Compound, Symmetry, Theory, DOS at the Fermi level [per eV per atom]
SrPd2Pt, R-3m, DFT-r2SCAN, 0.76
NbPdPt6, Fmmm, DFT-r2SCAN, 0.64
Y2Mn3Ge5, Ibam, DFT-r2SCAN, 0.47
HfZr2Ir3, Immm, DFT-r2SCAN, 0.30
BaPt2Zn2, I4/mmm, DFT-r2SCAN, 0.34
Ca2Cu4SnAs3, P-4m2, DFT-r2SCAN, 0.29
HfPd6Au5, Cmmm, DFT-r2SCAN, 0.33
SrCo3P2, C2/m, DFT-r2SCAN, 0.37
PuRuB2, Pnma, DFT-r2SCAN, 0.52
YAgSi, Pnma, DFT-r2SCAN, 0.12
RhSb, P63/mmc, DFT-r2SCAN, 0.43
IrAuIn4, P4/mmm, DFT-r2SCAN, 0.46
PuPd6Au, P4/mmm, DFT-r2SCAN, 0.35
Sc3CrGa3Ge2, P-62m, DFT-r2SCAN, 0.29
VWPd6, P-6m2, DFT-r2SCAN, 0.51
Ni9RhPt2, P4/mmm, DFT-r2SCAN, 1.19